## monoclinic Cu2ZnIn2Se4S (space group Cm)
r2SCAN0 results
remark: doubtful: it includes the strain energy of another functional's geometry
mixing energy relative to Cu2ZnIn2Se5 and Cu2ZnIn2S5 in the Cm structure: 3.767 meV/atom